Computed values

TiSi2O6 (amorphous), one CO molecule, most favorable site in one cell, center to nearest glass atom 2.5 Å before insertion, shortest contact after insertion 2.41 Å for C–Ti, no thermal motion / r2SCAN+rVV10 (remark: a learned potential made the glass; bonds of the glass change; counted from a lower form of the glass) / ω_harm of the guest (highest mode, fixed host): 2220 cm^-1 / 2nd highest harmonic frequency from the guest-only partial Hessian: 340 cm^-1 / 3rd highest harmonic frequency of the guest (host atoms fixed): 260 cm^-1 / 4th highest harmonic frequency of the guest (host atoms fixed): 190 cm^-1 / 5th highest harmonic frequency of the guest (host atoms fixed): 170 cm^-1 / 6th highest harmonic frequency of the guest (host atoms fixed): 80 cm^-1
amorphous Si52N56H16 (a model of Si-rich SiN:H at 13 at.% H concentration), one H2 molecule, at one cell's bottleneck, in a ring of 6 Si and 4 N atoms, centred 1.81 Å from the nearest atom of the undisturbed glass, closest contact H to N 1.81 Å, at the transition state / r2SCAN+rVV10 (remark: the glass is a bond-switching model) / ω_harm of the guest (highest mode, fixed host): 4050 cm^-1 / 2nd highest harmonic frequency from the guest-only partial Hessian: 1070 cm^-1 / 3rd highest harmonic frequency of the guest (host atoms fixed): 680 cm^-1 / 4th highest harmonic frequency of the guest (host atoms fixed): 630 cm^-1 / 5th highest harmonic frequency of the guest (host atoms fixed): 330 cm^-1